According to the learned potential PET-MAD, at its own relaxed structure and not DFT's, SrTiO [P2/c, No. 13] has a MLIP-relaxed volume of 17.40 Å³ per atom, a formation energy ΔEf with structures relaxed and evaluated by a machine-learned interatomic potential of -1.957 eV per atom and a machine-learned force field energy above the hull of competing phases at MLFF-optimised geometries of 61 meV per atom.